First-principles data

| Compound | Symmetry | System | Method | Calculated energy gap [eV] |
|---|---|---|---|---|
| scandium indium tungsten nitride ScInW₂N₆ | Pm | - | HSEsol | 2.35 |
| tin hafnium oxide SnHfO₄ | Pmn2₁ | - | r2SCAN | 3.06 |
| PbAg₂Se₂O₈ | R3̄m | - | HSE06 | 3.64 |
| AlSnTe3 | P-31m | - | DD-r2SCANH | 1.15 |
| In2Al2AsP3 | P3m1 | - | PBEsol+SOC | 0.87 |
| scandium nitride Sc₃N₂ | R3̄m | - | PBEsol | 0.00 |
| sodium telluride NaTe | Pbam | - | HSE06 | 0.74 |
| rhodium silicide | P2₁/c | - | r2SCAN+SOC | 0.00 |
| sodium gallium sulfide NaGaS₂ | P3̄m1 | - | PBEsol | 1.54 |
| intermetallic TiNbMo₃ | R3m | - | HSE06 | 0.00 |
| AlBN2 | P-4m2 | +1.5% shear strain between [100] and [001] | RS-DDH | 4.80 |
| Ga₂In₂PSbAs₂ | Pm | - | AM05 | 0.00 |
| brownmillerite In₂Sr₂O₅ | Ima2 | +2.4% equibiaxial strain in (100) | HSE06 | 2.33 |
| cubic rubidium hexafluorogermanate | - | - | GLLB-SC | 11.01 |
| YLaLiNaTe₄ | P2/m | - | LDA | 0.93 |
| AgGa4AlS8 | P-42m | - | HSE06 | 2.35 |
| ordered Cd₀.₄Hg₀.₆Te | R3m | -3% equibiaxial strain in (0001) | HSE06 | 0.41 |
| ordered Sn₂.₅Si₁.₅C | R3m | - | PBEsol | 0.00 |
| HgBe4S2Te3 | R3m | - | r2SCAN+rVV10 | 0.21 |
| Zn₃Mg₃Se₅Te | P3m1 | - | PBEsol | 0.74 |
| GaIn₃P₃As | Cm | -1.2% equibiaxial strain in (001) | DSH | 1.23 |
| TiCo2P2 | P-3m1 | - | PBEsol | 0.00 |
| intermetallic Ca₁₀CuAg | I4/mmm | +2.4% equibiaxial strain in (110), other strain components zero | HISS | 0.00 |
| hafnium tin platinum sulfide HfSn₂PtS₈ | C2/m | +3% equibiaxial strain in (100) | GLLB-SC | 1.42 |